According to DFT-r2SCAN, $\mathrm{C_{O}}$ (3-fold site) in monoclinic gadolinium orthotantalate (P2/c, no. 13) (12.5% C) has a total spin magnetic moment of the cell of 16 μB and a maximum local spin moment of 6.959 μB.
At the rVV10 level, a neutral B vacancy in VB2F8 (C2/m) (33-atom cell) shows a total spin magnetic moment of the cell of 6 μB and a maximum local spin moment of 2.212 μB.
According to HISS, $\mathrm{Br_{Se}}$ (site 1 of 6) in a sheet of WMo$_4$S$_4$Se$_6$ (1 in 12) (remark: doubtful) has a total spin magnetic moment of the cell of 1 μB and a maximum local spin moment of 0.466 μB.
According to DFT-PBEsol, $\mathrm{Vac_{F}}$ (q = 0) (1-fold site) in hexagonal Pb$_7$F$_{12}$Cl$_2$ (P$\bar{6}$, no. 174) (42-atom cell) has a total spin magnetic moment of the cell of 1 μB and a maximum local spin moment of 0.087 μB.